Simulation summary

r2SCAN run on RuAl (CsCl prototype) with Al replaced by W at the Σ5 [001](310) STGB, 3.55 solute atoms per nm² (remark: the solute's site lies off the boundary plane) finished: smallest distance between an tungsten atom and any ruthenium atom = 2.56 Å, smallest distance between an tungsten atom and any aluminum atom = 2.88 Å, nearest-neighbor W-W distance (shortest) = 2.98 Å, Bader charge on the tungsten solute = 0.90 e, extra boundary-normal displacement of the grains compared with the clean boundary (positive = expansion) = 0.12 Å
r2SCAN run on W at the Σ7 (21-30)[0001] symmetric tilt grain boundary in hcp Ru, substituting for Ru, 1.64 solute atoms per nm² finished: smallest distance between an tungsten atom and any ruthenium atom = 2.60 Å, Bader charge on the tungsten solute = 0.86 e, extra boundary-normal displacement of the grains compared with the clean boundary (positive = expansion) = 0.02 Å